Pd3Zn2Al2 (space group R-3m)
functional: GGA-PBEsol
volume: 15 Å³ per atom

Ca8Pd5AuZn2 (space group Fmm2)
functional: r²SCAN+rVV10
volume: 24 Å³ per atom